pristine Al(111), C atom (bonded to 3 H and N; one of 6 alike) of intact adsorbed ZrCp(NMe2)3, coverage = 0.91/nm2 / RPBE ΔSCF on r²SCAN+rVV10 geometries (remark: not checked against measurements; partly dissociated, with a bond stretched by over 18%; the hole is probably overscreened in this small cell) / C 1s XPS chemical shift vs. C bonded to 3 H and N in gas-phase CpZr[N(CH3)2]3 (adsorbate-free surface work function added): -1.05 eV
wurtzite aluminum nitride (space group P6₃mc), complex formed by calcium replacing aluminum and titanium replacing aluminum (CaAl–TiAl), charge -1, spin 1/2, about Cs symmetry, nucleus: N with 2 Al at 1.84 Å, 1 Ti at 1.90 Å and 1 Ca at 2.26 Å, 1.9 Å from the atom with the most spin / r²SCAN on HSE06 geometries / e²Qq/h (¹⁴N): 0.54 MHz / Voronoi spin population of the atom: -0.007 electrons
bare Ir(111), ordered monolayer of the alkyne C8H6 (R-C≡CH → RCC* + ½ H2, R = phenyl), 4.49 molecules per nm², 2 per cell / r²SCAN+rVV10 on rev-vdW-DF2 geometries (remark: this kind of calculation missed its lab check; such changes were mostly too negative) / change in work function after coating (Δφ): -2.51 eV
reaction Al(CH3CH(CH2)CH3)2* → Al(CH3CH(CH2)CH3)* + CH3CH(CH2)CH3* on Al/Cu-terminated θ-CuAl2(101) / RPBE//rev-vdW-DF2 / ETS − EIS, with the adsorbed reactant as initial state: 0.58 eV
gas-phase ligand-exchange reaction GaH(C₂H₅)₂ + SiH₄ → GaH₂(C₂H₅) + SiH₃CH₂CH₃ / r²SCAN-D4//ωB97X-D3(BJ) (remark: not checked against measurements) / ΔH_rxn at 298 K: -11.6 kJ mol⁻¹
gas-phase oxygen transfer Ir(Me-amd)(CO) + N2O → IrO(Me-amd)(CO) + N2, Me-amd: N,N'-dimethylacetamidinate / r²SCAN-D4//ωB97X-D3(BJ) (remark: the same calculation in ωB97M-V missed its lab check on activation energies; strong spin-orbit coupling is left out; a far lower saddle may exist) / enthalpy of activation at 298 K (triplet pathway, from separated reactants): 30.0 kJ mol⁻¹
amorphous Ga-Zn mixed oxide with a molar Ga-to-Zn ratio of 5:1, Ga atom (with a share of the trapped electrons; neighbours O at 1.87, 1.88 and 1.90 Å; nearest metal Ga at 2.46 Å; 1.63 Å from the defect) at an O vacancy (charge 0; the missing O was bonded to 3 Ga; nearest metals Ga at 1.5 Å, Ga at 1.6 Å, Ga at 2.1 Å, Ga at 3.6 Å and Ga at 3.7 Å) / r2SCAN (remark: a learned potential made the glass) / change in atomic-sphere s occupancy Δns (same atom, with the defect minus without): 0.07
cubic S₃SeZn₄ (space group P4̄3m), chlorine replacing selenium (ClSe), ordered alloy / DD-RSH-CAM / nearest-neighbour Cl–Zn distance, charge state +1: 2.52 Å / distance of the Cl atom from the lattice site, charge +1: 0.00 Å / nearest-neighbour Cl–Zn distance, charge state -1: 2.29 Å / distance of the Cl atom from the lattice site, charge -1: 0.78 Å
the aqueous reaction Si(OH)2(CH3)2 + HF → CH4 + SiF(OH)2(CH3), undissociated molecules at 1 mol/L in pure water, no explicit solvent / DLPNO-CCSD(T)/CBS//B3LYP-D4 plus ωB97M-V/SMD solvation (remark: checked against only a few measurements; the continuum hydrates HF too weakly) / free energy of reaction ΔGr (T = 25 °C): -144.4 kJ mol⁻¹
intermediate in the aqueous cleavage of the Si-O bond of Si(CH3)2(OH)-OH (a cluster model of a low-k organosilicate) by OH⁻, 3 further explicit waters, etchant at 1 mol/L, associative path; at this point: adduct / ωB97M-V/SMD//B3LYP-D4 / WBI(Si–O_leaving): 0.48 / net atomic charge of the silicon centre from intrinsic atomic orbitals: 1.66 e / IAO partial charge of the leaving oxygen atom: -0.94 e
the reaction MoH2Cp2* → MoH2(Cp)* + (Cp)* on Mo(110) precovered with 11.4 O per nm², 1.75 nm² cell / optB88-vdW//rev-vdW-DF2 (remark: the same calculation in rev-vdW-DF2 missed its lab check on clean surfaces' barriers; the layer has a lower arrangement that the search missed; the barrier may be far too high, as the path may not begin at the reactant's lowest pose; the saddle has no imaginary mode on a rigid slab; the layer rearranges into a higher form than its reference, and a lower one may exist) / transition-state energy referenced to the vapor-phase reactant: -1.42 eV
4H-silicon carbide (space group P6₃mc), complex formed by chlorine replacing carbon and vanadium replacing silicon, 4H polytype, charge +2, spin 1, on the quasi-cubic site of C and the quasi-cubic site of Si, about C3v symmetry, nucleus: C with 4 Si at 1.93 to 1.96 Å and 1 V at 2.41 Å, 2.41 Å from the atom with the most spin / HSE06 / ¹³C isotropic hyperfine parameter a_iso: -3.48 MHz / b(¹³C) (where A∥ = a + 2b): 0.16 MHz / Voronoi spin population of the atom: 0.020 electrons / local s-channel spin population (PAW-sphere projection): -0.001 electrons / site-projected net spin of p character (PAW sphere): 0.006 electrons
Ni3Al (space group Pm-3m), P migration by the interstitial mechanism, on the way P takes a site of Ni and pushes that atom out, under 1 bar each of PH3 and H2, as if the solution stayed dilute and no compound formed / RPBE + harmonic transition-state theory on rescaled r²SCAN geometries and vibrations (remark: not checked against measurements; run without spin, though r2SCAN would give the crystal moments) / common logarithm of the permeability coefficient in atoms per metre per second at 100 °C: -2.9 / common logarithm of the permeability coefficient in atoms per metre per second at 400 °C: 8.7
α-gallium nitride, complex formed by boron replacing gallium and an interstitial lithium atom (B_Ga–Liᵢ), charge +1, atom: Li with 5 N at 1.87 to 2.29 Å, 1 B at 2.11 Å and 5 Ga at 2.25 to 2.54 Å, part of the defect / HSE06 ΔSCF on r²SCAN geometries (remark: such values missed their lab check, which had only other elements) / Li 1s core-level shift with respect to Li_Ga in the -2 charge state: 3.78 eV
C substituting for O, with H added, near the a-HfO₂/a-InGaZnO₄ interface, 3.1 Å deep in a-InGaZnO₄, measured from interface 1 / HSE06 (remark: one site in one model; one charge is only metastable; the passivant doesn't stay bonded at the defect; includes a wider rearrangement of the stack; its depth differs with its charge; this method missed its lab check) / ε(+3/+2) − E_VBM, a-InGaZnO₄: 4.44 eV
Sn on the Ni site at the (011) twin boundary in MnP-type NiSi, segregant areal density 1.51 nm^-2 / r2SCAN (remark: not checked against measurements) / segregation energy from the same sort of site in bulk NiSi (negative if bound) at the most stable site: -0.93 eV